DFT results

* A15 Ti3Ir, Zn at the Ti position, Zn doping level: 4.17%: optB86b-vdW N(E) within ~0.4 eV of E_F 1.275 states/eV per atom
* MgCu9Sn2 [No. 12], neutral Cu-on-Sn antisite, 36-site supercell: HSE03 N(E) within ~0.4 eV of E_F 0.304 states/eV per atom
* Mg8In [No. 139], neutral B at an interstitial site, 27-site supercell: DFT-PBEsol N(E) within ~0.4 eV of E_F 0.371 states/eV per atom
* Pd2Ge [No. 157], As at the Pd position (11-fold site), substitution level 1/18: MS-B86bl N(E) within ~0.4 eV of E_F 0.233 states/eV per atom
* Ti3Ge2 [No. 127], neutral Ti monovacancy (4-fold site), 30-site supercell: OFR2 N(E) within ~0.4 eV of E_F 0.788 states/eV per atom
* YNi3Zn2 [Cmmm]: DFT-HSE06 N(E) within ~0.4 eV of E_F 0.429 states/eV per atom
* Sc8C3NS3 [No. 166], Y at the Sc position (6-fold site), substitution level 1/16: DFT-HSE06 N(E) within ~0.4 eV of E_F 0.209 states/eV per atom
* AuAg5Zn6 [No. 2], neutral Au-on-Ag antisite (site 3 of 3), 24-site supercell: DFT-r2SCAN (remark: doubtful: the k-mesh, or the interpolation on it, may be too coarse) N(E) within ~0.4 eV of E_F 0.225 states/eV per atom
* Mg3IrGa3Ge2 [No. 157], Sn at the Ge position, substitution level 1/6: DFT-PBEsol N(E) within ~0.4 eV of E_F 0.301 states/eV per atom
* W2TiMoTe8 [No. 25], neutral Te monovacancy (next to 2 Mo and 1 W), 24-site supercell: r²SCAN+rVV10 N(E) within ~0.4 eV of E_F 0.470 states/eV per atom
* GeSi12C [No. 160]: DFT-PBEsol N(E) within ~0.4 eV of E_F 0.074 states/eV per atom
* BaLaSi2 [No. 11]: r²SCAN+SOC N(E) within ~0.4 eV of E_F 0.652 states/eV per atom